{"compound": "Cl-doped puckered SnS monolayer, Cl on the S sublattice, free-standing", "method": "DFT-HSE06", "remark": "depends on the cell's size; not checked against measurements", "formation energy in the neutral charge state with gas-phase Cl2 and α-S as references [eV]": 0.62}
{"compound": "O2 on P's site in free-standing monolayer phosphorene", "method": "r2SCAN+rVV10", "remark": "not checked against measurements", "formation energy when neutral (from O2 gas and black P) [eV]": -3.71, "formation energy when neutral (with P from the monolayer itself and the rest from the elements) [eV]": -3.61}
{"compound": "Ni adatom on free-standing monolayer 2H-WS2", "method": "rev-vdW-DF2", "remark": "not checked against measurements", "E_f(q = 0), μ_Ni = μ(fcc Ni) [eV]": 1.70}
{"compound": "adatom of O on free-standing monolayer WSe2 (2H) under 2% biaxial compression", "method": "r2SCAN+rVV10", "remark": "the same atoms are lower as another defect; not checked against measurements", "neutral defect formation energy referenced to O2 gas [eV]": 0.48}
{"compound": "Se_S in free-standing monolayer 1T-PtS2", "method": "r2SCAN+rVV10", "remark": "a lower bound, as the guest's own compounds aren't counted; not checked against measurements", "uncharged-defect formation energy (Pt-rich, μ_Se from solid Se) [eV]": -0.49, "uncharged-defect formation energy (S-rich, μ_Se from solid Se) [eV]": 0.06}
{"compound": "free-standing 2H-MoTe2 monolayer with Sb at the Mo site", "method": "DFT-HSE06", "remark": "not checked against measurements", "formation energy when neutral (from solid Sb and bcc Mo) [eV]": 3.67}
{"compound": "substitutional Ti on the Mo site next to S vacancy in freestanding 2H-MoS2 monolayer", "method": "r2SCAN+rVV10", "remark": "a lower bound, as the guest's own compounds aren't counted; not checked against measurements", "formation energy of the neutral defect (Mo-rich, Ti from hcp Ti) [eV]": 0.88, "formation energy of the neutral defect (S-rich, Ti from hcp Ti) [eV]": -0.51}
{"compound": "an adatom of Ag on free-standing monolayer 1T-SnS2", "method": "r2SCAN+rVV10", "remark": "depends on the cell's size; a carrier spreads over the cell; not checked against measurements", "E_f(q = 0), μ_Ag = μ(fcc Ag) [eV]": 1.38}
{"compound": "substitutional CH at the Se site in a freestanding InSe monolayer", "method": "DFT-HSE06", "remark": "not checked against measurements", "formation energy when neutral (from graphite, H2 gas and solid Se) [eV]": 3.79}
{"compound": "substitutional Cr on the Mo site next to Se vacancy in freestanding 2H-MoSe2 monolayer", "method": "DFT-HSE06", "remark": "a hybrid suits the metal reservoir poorly; a lower bound, as the guest's own compounds aren't counted; not checked against measurements", "ΔEf, neutral charge state, Mo-rich, Cr supplied by bcc Cr [eV]": 2.68, "ΔEf, neutral charge state, Se-rich, Cr supplied by bcc Cr [eV]": 1.52}
{"compound": "Cu on Hf's site in free-standing monolayer 1T-HfS2", "method": "r2SCAN+rVV10", "remark": "not checked against measurements", "formation energy when neutral (from fcc Cu and hcp Hf) [eV]": 7.06}
{"compound": "La on Pt's site in free-standing monolayer 1T-PtSe2", "method": "rev-vdW-DF2", "remark": "a lower bound, as the guest's own compounds aren't counted; not checked against measurements", "formation energy when neutral (Pt-rich, with La from double-hcp La) [eV]": -2.65, "formation energy when neutral (Se-rich, with La from double-hcp La) [eV]": -3.53}
{"compound": "Cr_Hf in free-standing monolayer 1T-HfSe2", "method": "DFT-HSE06", "remark": "depends on the cell's size; a hybrid suits the metal reservoir poorly; not checked against measurements", "formation energy when neutral (from bcc Cr and hcp Hf) [eV]": 3.00}
{"compound": "vanadium on Zr's site in free-standing monolayer 1T-ZrSe2", "method": "rev-vdW-DF2", "remark": "depends on the cell's size; not checked against measurements", "formation energy when neutral (from bcc V and hcp Zr) [eV]": 2.65}
{"compound": "Br on Te's site in free-standing monolayer GaTe", "method": "r2SCAN+rVV10", "remark": "not checked against measurements", "q = 0 formation energy w.r.t. solid Br and solid Te [eV]": 0.77}
{"compound": "P_N in free-standing monolayer h-BN", "method": "r2SCAN+rVV10", "remark": "depends on the cell's size; not checked against measurements", "formation energy when neutral (from black P and N2 gas) [eV]": 4.17}
{"compound": "free-standing Janus MoSSe ML (2H) containing Re at one Mo site", "method": "r2SCAN+rVV10", "remark": "not checked against measurements", "neutral defect formation energy referenced to hcp Re and bcc Mo [eV]": 1.90}
{"compound": "Te_S in free-standing monolayer 1T-ZrS2", "method": "rev-vdW-DF2", "remark": "a lower bound, as the guest's own compounds aren't counted; not checked against measurements", "uncharged-defect formation energy (Zr-rich, μ_Te from solid Te) [eV]": -1.18, "uncharged-defect formation energy (S-rich, μ_Te from solid Te) [eV]": 1.17}
{"compound": "Cd substitutional at the Ga site of freestanding single-layer GaSe", "method": "rev-vdW-DF2", "remark": "not checked against measurements", "formation energy when neutral (from hcp Cd and solid Ga) [eV]": 1.16}